Simulation summary

We ran r2SCAN meta-GGA on defect complex of an oxygen vacancy and an added hydrogen atom near the a-Al2O3/a-InGaZn4O7 heterointerface (1.0 Å from interface 1 on the amorphous InGaZn4O7 side) (remark: one site in one model; the passivant doesn't stay bonded at the defect; its depth differs with its charge; this method missed its lab check) and found that its O-H bond distance, charge state +3 is 1.034 Å, its harmonic O-H stretch wavenumber, charge state +3 is 2392 1/cm, its anharmonic O–H stretching frequency, charge state +3 is 1821 1/cm, its harmonic O-D bond-stretching wavenumber, charge state q = +3 is 1741 1/cm and its anharmonically corrected O-D stretch wavenumber for charge state +3 is 1418 1/cm.
We ran r²SCAN on r²SCAN+rVV10 geometries on a Cl atom (bonded to 3 Mo of the surface) of the adsorbed product of the step SiCl4 → SiCl3* + Cl* on clean Mo(110) (0.89 nm⁻² coverage) (remark: the product may have lower forms) and found that its Q_Bader of Cl (ground state) is -0.64 e, its final-state Bader charge of Cl, including the core-hole charge is -0.11 e and its gain in QTAIM electron population of the adsorbate due to the core hole (exaggerates the charge transfer) is 0.53.
When gas-phase SiH3⁺ formation via e⁻ + Sc(SiH3)3 → Sc(SiH3)2 + SiH3⁺ + 2e⁻ is calculated with B2GP-PLYP-D3(BJ)//ωB97X-D3(BJ) (remark: not checked against measurements), the thermodynamic energy threshold E_thr at 0 K is 10.32 eV.
We ran r²SCAN ΔSCF on r²SCAN+rVV10 geometries on a surface Al atom (bonded to 5 O, and to N of the adsorbate; 1.9 Å below the adsorbate-free surface's top heavy atom) beside reacted Al(NMe2)3 (turned into C6H19AlN3 (with H from the slab, on Al and O)) on amorphous Al2O3 with 7.2 OH groups/nm² (0.90 nm⁻² coverage) (remark: its lab check passed, but had no case like this; one small patch, and a learned potential made the glass; the surface is metastable, as it has a lower form; its calibration, in a metal, may not carry over; other products may be lower) and found that its BE(Al 2p3/2) relative to E_vac of the surface prior to adsorption (single-line experimental calibration) is 79.62 eV.
We ran rev-vdW-DF2 on outward H diffusion at Al3Ta(110) (Al-terminated) (7 H adatoms per cell (10.0 per nm²), the least tightly bound one going from its lowest-energy absorbed state 2.15–5 Å deep to the lowest-energy one up to 2.15 Å deep, the rest staying on the surface) (remark: not checked against measurements; a lower route may have been missed) and found that its overall activation barrier Ea (not ZPE-corrected) is 0.94 eV, its ΔE_ZPE (transition state minus initial state) is -0.02 eV and its frequency prefactor evaluated at 300 °C is 1e+13 s⁻¹.
We ran ωB97M-V//r²SCAN+rVV10 on the reaction NH2* + HCOOH → O2CH* + NH3 (surface group's replacement) on β-Si3N4(10-10) surface with 4.5 NH2/nm² and 4.5 NH/nm² (1.32 nm² supercell) (remark: not checked against measurements) and found that its adsorption energy prior to reaction, negative for binding is -0.81 eV, its reaction energy ΔE, separated reactants → separated products is -0.59 eV, its reaction energy from separated reactants to adsorbed products, before desorption is -0.95 eV and its E_des of the gaseous product is 0.36 eV.
When the gas-phase dissociation WCpH → WCp + H is calculated with r²SCAN-D4//ωB97X-D3(BJ) (remark: not checked against measurements; a ground state's spin is unsure; a structure keeps a stray imaginary mode), the dissociation energy at 0 K is 3.48 eV.
We ran ωB97M-V/SMD//B3LYP-D4 on the first transition state in the aqueous oxidation of the Si-Si bond of SiH-Si across the dimer of a nine-atom cage cut from Si(100) and capped with H (a cluster model of silicon) by HO2⁻ (3 further explicit waters, etchant at 1 mol/L, multistep oxidation; at this point: Si-O forms) and found that its Wiberg index of the scissile Si–Si bond to the leaving group is 0.95, its IAO net charge q(Si) of the central atom is 0.03 e and its leaving Si atom charge (IAO) is 0.21 e.